Computed values

compound & symmetry & case & theory & remark & electron effective mass [m0] \\
\hline
Cd3PCl3 & Pm, monoclinic & - & HSE06 & - & 0.26 \\
CsRbLi2Se2 & P4mm, tetragonal & - & optB88-vdW & - & 0.26 \\
PbHg3S2Te2 & Amm2, orthorhombic & - & r2SCAN & - & 0.25 \\
AuNCO & Cmcm, orthorhombic & - & r2SCAN+D3(BJ) & - & 0.84 \\
TiSnPtS6 & R3, rhombohedral & - & HLE16 & doubtful & 1.96 \\
GdOH & P4/nmm, tetragonal & - & HSE06 & - & 0.39 \\
Sc7InO12 & Pm, monoclinic & - & HSE06 & - & 1.14 \\
K2CaGeO4 & I-4 & - & vdW-DF-C09 & - & 0.44 \\
Ca2C3 & C2/m & - & HSE06 & - & 0.51 \\
SrCuP & F-43m, cubic & - & PBEsol & - & 0.08 \\
Na4Ca4AsP3 & P-43m & - & r2SCAN & - & 0.61 \\
InGa2Al2N5 & Imm2, orthorhombic & - & PBEsol & - & 0.20 \\
ScRhZn2Cd2 & Imm2, orthorhombic & - & PBEsol & doubtful: the gap is so narrow that the bands may be inverted & 1.04 \\
Sc3Bi2AgSe8 & R3m, rhombohedral & - & PBEsol & doubtful & 1.08 \\
Cs2HgClBr3 & Immm, orthorhombic & - & PBEsol & - & 0.53 \\
SnGeSi2O8 & Cmmm, orthorhombic & - & PBEsol & - & 0.30 \\
LiKSO4 & I-4, tetragonal & - & PBEsol+D3 & - & 0.59 \\
Ag2PbBr4 & C2/m & - & LDA & - & 0.42 \\
CsCdTlF4 & I4mm & - & r2SCAN+D3(BJ) & - & 0.58 \\
NiSiO3 & R3c, rhombohedral & - & LDA & doubtful & 4.22 \\
NaAg3Cl3Br & P4/mmm, tetragonal & - & WC & - & 0.25 \\
NaLi2P & Fm-3m, cubic & - & r2SCAN & - & 0.32 \\
Ba2AuP & R-3m, rhombohedral & - & TASK & - & 0.41 \\
Sr2F2ClBr & P4mm, tetragonal & - & r2SCAN & - & 0.53 \\
Li4NCl & R-3m, rhombohedral & -0.5% biaxial strain parallel to (0001) & GLLB-SC & - & 0.49 \\
MgScAlHfN4 & P2/m & - & PBEsol & - & 0.31 \\
ZrSnC2 & P3m1 & - & r2SCAN & doubtful & 0.50 \\
CdZn4SeTe4 & R3m, rhombohedral & - & r2SCAN & - & 0.13 \\
Mg2SiGeSe6 & R3, rhombohedral & - & HSE06 & doubtful & 0.11 \\
K2HfH6 & P-62m & - & WC & - & 1.40 \\
SrPbZn2O2S2 & P3m1, trigonal & - & rVV10 & - & 0.27 \\
KSr2AsO & P4/mmm, tetragonal & - & LDA & - & 0.14 \\